We ran optB88-vdW//rev-vdW-DF2 on the surface dissociation step AlH3Cl* + * → AlH2Cl* + H* on Al/Ru-terminated RuAl(110) (remark: this method puts whole depositions too far uphill) and found that its reaction energy (each species adsorbed separately) is -1.06 eV.